Computed values

With HSE06, we obtain for gallium replacing germanium (GaGe) (next to 1 Ge and 3 Sn) in Sn₂Ge₃C (Cm) (on 1 of 18 sublattice sites) a density of states N(E) averaged over approximately E_F ± 0.4 eV of 0.065 states/eV per atom.
With HSEsol, we obtain for B11 TiAu (P4/nmm) a density of states N(E) averaged over approximately E_F ± 0.4 eV of 0.380 states/eV per atom.
Calculations on Ba₂CuO₃ (Immm) with HSE12s yield a density of states N(E) averaged over approximately E_F ± 0.4 eV of 0.101 states/eV per atom.
Calculations on Ir3RhSi4 (Pm) with r2SCAN+SOC yield a density of states N(E) averaged over approximately E_F ± 0.4 eV of 0.351 states/eV per atom.